Within PBEsol, Ca4As2ClI (space group R-3m) (remark: without LO-TO splitting) is found to have a highest optical phonon frequency at Γ of 237 cm^-1. Within TASK, SrSe3 (space group P-42_1m) is found to have a hole eff. mass (directional harmonic avg.) of 1.389 m0. Within PBEsol, RbTaF3 (space group Pm-3m) (under biaxial strain of -0.75% in the (001) plane) is found to have a density of states N(E) averaged over approximately EF ± 0.2 eV of 1.066 states/eV per atom, an E_strain of 0.638 meV atom⁻¹ and a mean in-plane stress σ∥ (positive = tensile) of -0.997 GPa. HfGeS (space group P4/nmm) was studied in PET-OMat-S (machine-learned potential), where its maximum zone-centre phonon frequency ω_max of the modelled cell equals 307.4 cm^-1. Within rigid-ion Morse (force field), SnSiO4 (space group P6_3) (remark: doubtful) is found to have a GH of 23.58 GPa, a Hill Young's modulus EH of 65.47 GPa, a maximum zone-centre phonon frequency ω_max of the modelled cell of 1031 cm^-1, a VRH Poisson's ratio of 0.388, a polycrystalline longitudinal elastic wave velocity vl of 7.058 km/s and an aggregate shear-wave velocity VS of 3.018 km/s. Pb2MgSSe2 (space group Imm2) (on the lattice of Pb2CdSSe2) was studied in PBEsol (remark: without LO-TO splitting), where its highest optical phonon frequency at Γ equals 208 cm^-1. CsRb3Mg4Bi4 (space group I4mm) was studied in HSE06, where its calculated band gap Eg equals 0.88 eV. Within rev-vdW-DF2, Sc2GeSe (space group R-3m) is found to have a cell volume per atom of 20.6 Å^3/atom.